Simulation summary

According to r2SCAN+rVV10, MoO2Cl2 adsorbed on a full inhibitor layer of 1,2,4-triazole (bound by triazole + OH* → C2H2N3* + H2O; 2.7 per nm²) on amorphous Al2O3 film surface with an areal OH density of 7.2/nm² (cell footprint 1.11 nm²) (remark: one patch of a glass that a learned potential made; the slab has a lower form) has a d_min(Cl_molecule–H_surface) of 2.58 Å, a nearest-neighbor distance from the molecule's Mo to inhibitor N of 2.22 Å, a d_min(O_molecule–Al_surface) of 2.01 Å, an elevation of the precursor's Mo above the highest non-hydrogen atom of the undisturbed layer of -0.2 Å and a total Bader charge of the adsorbed molecule of -0.20 e.